We ran DFT-r2SCAN on EuCo2Ga3 (space group Cmcm) and found that its mean imaginary dielectric constant ε₂ due to interband transitions at wavelengths of 800 to 2500 nm is 31.

When La3Cu2Sn4 (space group C2/m) is calculated with DFT-r2SCAN, the mean imaginary dielectric constant ε₂ due to interband transitions at wavelengths of 800 to 2500 nm is 27.